DFT results

compound, symmetry, system, theory, work function Φ [eV]
TiCo, Cmcm, "(001) surface, 4.0 Å film", HSE12, 4.03
Hf6Sn2Ge, -, "(10-10) film, about 13 Å thick (on the ordered crystal's own axes), with Zn for the outermost Sn", r²SCAN, 3.79
Hf3Cu, P4/mmm, "(110) surface, 8.8 Å film", r2SCAN+rVV10, 4.13
Ir3Ge, #140, "(101) surface plane, 6.6 Å thick", r²SCAN, 4.94